Simulation summary

r²SCAN gives HgAgNa₂F₈ (P1̄) an electron density of states mass of 11 m_e, an effective density of conduction states at 300 K of 9.2e+20 per cm³, a distance to the next conduction band of its spin of 0.46 eV, a distance to the conduction bottom of the other spin of 0.49 eV, a hole mass of 20 m_e and a hole density of states mass of 14 m_e.

r²SCAN gives Ga₂Se₂S (Cc) an electron density of states mass of 0.22 m_e, an effective density of conduction states at 300 K of 2.6e+18 per cm³, a distance to the next conduction band of 0.49 eV, a hole mass of 1.0 m_e, a hole density of states mass of 2.2 m_e and an effective density of valence states at 300 K of 7.9e+19 per cm³.

r2SCAN+rVV10 predicts that Sn₃AgK₃Se₈ (P4/nbm) has an electron density of states mass of 0.70 m_e, an effective density of conduction states at 300 K of 1.5e+19 per cm³, a distance to the next conduction band of 0.00 eV, a hole mass of 2.9 m_e, a hole density of states mass of 5.6 m_e and an effective density of valence states at 300 K of 3.4e+20 per cm³.

r2SCAN+rVV10 gives CsAu2AsS4 (I222) an electron density of states mass of 2.4 m_e, an effective density of conduction states at 300 K of 9.2e+19 per cm³, a distance to the next conduction band of 1.21 eV, a hole mass of 0.80 m_e, a hole density of states mass of 0.91 m_e and an effective density of valence states at 300 K of 2.2e+19 per cm³.

r²SCAN gives NpGdO₄ (P4/mmm) an electron density of states mass of 2.7 m_e, an effective density of conduction states at 300 K of 1.1e+20 per cm³, a distance to the next conduction band of its spin of 0.25 eV, a distance to the conduction bottom of the other spin of 0.90 eV, a hole mass of 4.4 m_e and a hole density of states mass of 4.3 m_e.

r2SCAN+rVV10 gives C14H24CuN2O10S4 (P-1) an electron density of states mass of 12 m_e, an effective density of conduction states at 300 K of 9.8e+20 per cm³, a distance to the next conduction band of its spin of 1.26 eV, a distance to the conduction bottom of the other spin of 1.23 eV, a hole mass of 16 m_e and a hole density of states mass of 6.2 m_e.

r²SCAN gives PdCrTiO6 (P42nm) an electron density of states mass of 2.6 m_e, an effective density of conduction states at 300 K of 1e+20 per cm³, a distance to the next conduction band of its spin of 0.08 eV, a hole mass of 2.3 m_e, a hole density of states mass of 3.3 m_e and an effective density of valence states at 300 K of 1.5e+20 per cm³.

r²SCAN predicts that Bi2AmO4I (P4/mmm) has an electron density of states mass of 0.26 m_e, an effective density of conduction states at 300 K of 3.3e+18 per cm³, a distance to the next conduction band of its spin of 1.00 eV, a hole mass of 27 m_e, a hole density of states mass of 28 m_e and an effective density of valence states at 300 K of 3.8e+21 per cm³.